Task: estimate the binary-encounter-Bethe (BEB) theory on G0W0 levels//ωB97X-D3(BJ) result for gaseous CoI2 (name: cobalt diiodide) (remark: not checked against measurements).
Answer: total electron-impact ionization cross section at 70 eV 13.7 Å², total electron-impact ionization cross section at 100 eV 12.8 Å², total electron-impact ionization cross section at 200 eV 9.92 Å², total electron-impact ionization cross section at 500 eV 5.85 Å² and total electron-impact ionization cross section at 1000 eV 3.58 Å²

Q: What does binary-encounter-Bethe (BEB) theory on G0W0 levels//ωB97X-D3(BJ) give for gaseous RuCl2(NH2) (name: amidodichlororuthenium) (remark: not checked against measurements)?
A: The total electron-impact ionization cross section at 70 eV is 15.9 Å², the total electron-impact ionization cross section at 100 eV is 15.4 Å², the total electron-impact ionization cross section at 200 eV is 12.2 Å², the total electron-impact ionization cross section at 500 eV is 7.14 Å² and the total electron-impact ionization cross section at 1000 eV is 4.32 Å².

Task: estimate the binary-encounter-Bethe (BEB) theory on G0W0 levels//ωB97X-D3(BJ) result for gaseous RuCp(SiH3)(CO)2 (name: dicarbonyl(cyclopentadienyl)(silyl)ruthenium) (remark: not checked against measurements).
Answer: total electron-impact ionization cross section at 70 eV 27.9 Å², total electron-impact ionization cross section at 100 eV 27.3 Å², total electron-impact ionization cross section at 200 eV 21.9 Å², total electron-impact ionization cross section at 500 eV 13.0 Å² and total electron-impact ionization cross section at 1000 eV 7.93 Å²

Q: What does binary-encounter-Bethe (BEB) theory on G0W0 levels//ωB97X-D3(BJ) give for gaseous FeMe2 (name: dimethyliron) (remark: not checked against measurements)?
A: The total electron-impact ionization cross section at 70 eV is 10.5 Å², the total electron-impact ionization cross section at 100 eV is 10.3 Å², the total electron-impact ionization cross section at 200 eV is 8.53 Å², the total electron-impact ionization cross section at 500 eV is 5.26 Å² and the total electron-impact ionization cross section at 1000 eV is 3.27 Å².

Q: What does binary-encounter-Bethe (BEB) theory on G0W0 levels//ωB97X-D3(BJ) give for gaseous MoCl4(OH) (name: tetrachloro(hydroxo)molybdenum) (remark: not checked against measurements)?
A: The total electron-impact ionization cross section at 70 eV is 20.3 Å², the total electron-impact ionization cross section at 100 eV is 19.7 Å², the total electron-impact ionization cross section at 200 eV is 15.5 Å², the total electron-impact ionization cross section at 500 eV is 9.01 Å² and the total electron-impact ionization cross section at 1000 eV is 5.44 Å².

Q: What does binary-encounter-Bethe (BEB) theory on G0W0 levels//ωB97X-D3(BJ) give for gaseous BeS (name: beryllium monosulfide) (remark: not checked against measurements)?
A: The total electron-impact ionization cross section at 70 eV is 7.24 Å², the total electron-impact ionization cross section at 100 eV is 6.51 Å², the total electron-impact ionization cross section at 200 eV is 4.64 Å², the total electron-impact ionization cross section at 500 eV is 2.51 Å² and the total electron-impact ionization cross section at 1000 eV is 1.48 Å².

Task: estimate the binary-encounter-Bethe (BEB) theory on G0W0 levels//ωB97X-D3(BJ) result for gaseous GeH2Cl (name: chlorogermyl radical) (remark: not checked against measurements).
Answer: total electron-impact ionization cross section at 70 eV 8.03 Å², total electron-impact ionization cross section at 100 eV 7.47 Å², total electron-impact ionization cross section at 200 eV 5.54 Å², total electron-impact ionization cross section at 500 eV 3.07 Å² and total electron-impact ionization cross section at 1000 eV 1.82 Å²

Task: estimate the binary-encounter-Bethe (BEB) theory on G0W0 levels//ωB97X-D3(BJ) result for gaseous ZrCl3(dmp) (name: trichloro(3-dimethylaminopropyl)zirconium) (remark: not checked against measurements).
Answer: total electron-impact ionization cross section at 70 eV 31.5 Å², total electron-impact ionization cross section at 100 eV 30.4 Å², total electron-impact ionization cross section at 200 eV 23.7 Å², total electron-impact ionization cross section at 500 eV 13.7 Å² and total electron-impact ionization cross section at 1000 eV 8.28 Å²